Simulation summary

When Zr3O2 (space group R-3c) is calculated with r²SCAN, the average DOS within approximately ±0.2 eV of the Fermi level is 0.191 states/eV per atom.
We ran OFR2 on Pd2Mo (11-20) (space group R-3m, no. 166) (11.0-Å-thick slab) and found that its average DOS within approximately ±0.2 eV of the Fermi level is 0.926 states/eV per atom.